Simulation summary

| Compound | Symmetry | Functional | Result |
|---|---|---|---|
| FeBrCl2 | Imma | r2SCAN+U+rVV10 | avg. Bader vol. (Fe) 10.6 Å³; avg. Bader vol. (Br) 35.0 Å³; avg. Bader vol. (Cl) 29.1 Å³ |
| MgAg4In | C2/m | r²SCAN | interband contribution to ε_2 at 0.5 eV 32; interband contribution to ε_2 at 0.75 eV 42; interband contribution to ε_2 at 1 eV 26; interband contribution to ε_2 at 1.25 eV 13; interband contribution to ε_2 at 1.5 eV 10; interband contribution to ε_2 at 2 eV 9.9 |